Crystal  Space group  Case  Functional  Mean outward NN displacement Δr around the defect [angstrom]  Largest atomic shift in the host crystal [angstrom]
Ga3In2Sb5  C2, No. 5  V_In× center, supercell size: 30 atoms  r²SCAN  -0.324  0.369
NaBiAsBr  R3m  neutral Bi vacancy, 28-atom cell  r2SCAN+D3(BJ)  0.070  0.094
GaIn3O6  R3, No. 146  V_O× center (site 2 of 2), supercell size: 40 atoms  GGA-PBEsol  -0.009  0.267
D019 AlTi3  -  V_Ti× center, supercell size: 24 atoms  GGA-PBEsol  -0.020  0.114